Simulation summary

HSE06 on r²SCAN geometries gives R3m-phase InGaZnO4 doped on the Zn site at Sn/(Sn + Zn) = 25 at.% (3.1×10²¹ Sn atoms/cm³) (Ga and Zn on separate crystal planes, periodically arranged neutral dopants, cell fixed to the undoped r2SCAN one, site point group m, spin-orbit interaction omitted) (remark: not checked against measurements; the host is distorted throughout the cell; another form is close in energy, and other methods may prefer it; the valence band edge is ill-defined) a valence band edge shift due to doping (lowest split component) of -0.505 eV, a lowest-sublevel spectral weight of the split valence band edge Ev of 17 %, a doping-induced shift of the second-lowest sublevel of the split valence band edge of -0.331 eV, a spectral weight of the second-lowest VBM-derived level of 25 %, a doping-induced shift of the third-lowest split valence band edge level of -0.155 eV and a share of spectral weight in the third-lowest sublevel of the split VBM of 20 %.

HSE06 on r²SCAN geometries predicts that In2O3 (Ia-3) with Se on 2.08% of the O sites (9.5×10²⁰ cm⁻³) (periodic array of neutral dopants, at the undoped r2SCAN lattice, no spin-orbit coupling) (remark: not checked against measurements) has a valence band edge shift due to doping (lowest split component) of -0.068 eV, a lowest-sublevel spectral weight of the split valence band edge Ev of 25 %, a doping-induced shift of the second-lowest sublevel of the split valence band edge of 0.000 eV and a spectral weight of the second-lowest VBM-derived level of 63 %.

r²SCAN predicts that Ia-3 In2O3 with 4.8×10²⁰ H atoms/cm³ occupying 1.04% of the O positions (neutral dopants on a regular lattice, r2SCAN cell of the dopant-free crystal, SOC off) (remark: not checked against measurements) has a valence band edge shift due to doping (lowest split component) of -0.147 eV, a lowest-sublevel spectral weight of the split valence band edge Ev of 8 %, a doping-induced shift of the second-lowest sublevel of the split valence band edge of -0.003 eV and a spectral weight of the second-lowest VBM-derived level of 90 %.

TASK on r²SCAN geometries gives cadmium-doped 4H-SiC (P6_3mc) with [Cd_C] = 7.6×10²⁰ cm⁻³ (1.56% of that sublattice) (neutral dopants periodically arranged on hexagonal sites (4 Si neighbors, symmetry 3m), undoped lattice constants from r2SCAN, SOC omitted) (remark: not checked against measurements) a doping-induced energy shift of the lowest VBM sublevel, majority spin of -0.113 eV, a spectral weight of the lowest component of the split valence band maximum in the majority-spin channel of 87 %, a doping-induced shift of the second-lowest level of the split valence band edge (majority spin) of 1.935 eV and a spectral weight of the second-lowest VBM-derived level (majority spin) of 7 %.

HSE06 on r²SCAN geometries gives diamond-cubic Si (Fd-3m) with 3.12% of its atoms replaced by V (1.5×10²¹ cm⁻³) (neutral dopants on a regular lattice, r2SCAN cell of the dopant-free crystal, SOC off) (remark: not checked against measurements; its carriers are neither clearly free nor bound; the valence band edge is ill-defined) a doping-induced valence-band-edge shift ΔEv for the lowest split component (minority spin) of -0.674 eV, a share of the valence-band-edge spectral weight in its lowest-energy split component (minority spin) of 21 %, a doping-induced shift of the second-lowest level of the split valence band edge (minority spin) of 0.203 eV and a host VBM character of the second-lowest VBM-derived minority-spin level of 70 %.

HSE06 on r²SCAN geometries predicts that Zn2SnO4 (P4122) with Hf on 12.5% of the Zn sites (3.1×10²¹ cm⁻³) (periodic array of neutral dopants, site beside 6 O, at the undoped r2SCAN lattice, site symmetry 1, no spin-orbit coupling) (remark: not checked against measurements; another form is close in energy, and other methods may prefer it) has a valence band edge shift due to doping (lowest split component) of -0.219 eV, a lowest-sublevel spectral weight of the split valence band edge Ev of 9 %, a doping-induced shift of the second-lowest sublevel of the split valence band edge of -0.028 eV and a spectral weight of the second-lowest VBM-derived level of 47 %.

LAK on r²SCAN geometries gives P6_3mc GaN with a substitutional Bi_N concentration of 6.1×10²⁰ cm⁻³ (1.39% of N sites) (neutral dopants on a regular lattice, r2SCAN cell of the dopant-free crystal, SOC off) (remark: not checked against measurements) a valence band edge shift due to doping (lowest split component) of -0.075 eV, a lowest-sublevel spectral weight of the split valence band edge Ev of 82 %, a doping-induced shift of the second-lowest sublevel of the split valence band edge of 1.031 eV and a spectral weight of the second-lowest VBM-derived level of 10 %.

TASK on r²SCAN geometries gives orthorhombic MgZnO2 (Pmc2₁) doped with Zr at 3.12% of the Mg sites, i.e. 6.6×10²⁰ Zr per cm³ (atomically ordered alloy, neutral dopants on a regular lattice, r2SCAN cell of the dopant-free crystal, SOC off) (remark: not checked against measurements) a valence band edge shift due to doping (lowest split component) of -0.047 eV, a lowest-sublevel spectral weight of the split valence band edge Ev of 28 %, a doping-induced shift of the second-lowest sublevel of the split valence band edge of 0.032 eV and a spectral weight of the second-lowest VBM-derived level of 56 %.

HSE06 on r²SCAN+rVV10 geometries predicts that 2H-phase MoTe2 (P63/mmc) with 2.08% Sb-for-Te substitution (dopant concentration 5.4×10²⁰ cm⁻³) (neutral dopants periodically arranged in the layered bulk, cell fixed to the undoped r2SCAN+rVV10 one, spin-orbit interaction omitted) (remark: not checked against measurements) has a valence band edge shift due to doping (lowest split component) of -0.333 eV, a lowest-sublevel spectral weight of the split valence band edge Ev of 12 %, a doping-induced shift of the second-lowest sublevel of the split valence band edge of 0.122 eV and a spectral weight of the second-lowest VBM-derived level of 88 %.